DFT results

Within HSE06, a pair made of a substitutional N impurity at the O site and a substitutional Zr impurity at the Si site in alpha-quartz silica [P3₂21, No. 154] (most favourable atomic arrangement for each defect charge) (remark: the pair may not be bound; depends on the cell's size; energies and stresses disagree on it; not checked against measurements) is found to have a d(ET − EV)/dp, +1/0 level of 123 meV/GPa and a d(EC − ET)/dp, +1/0 level of -18 meV/GPa.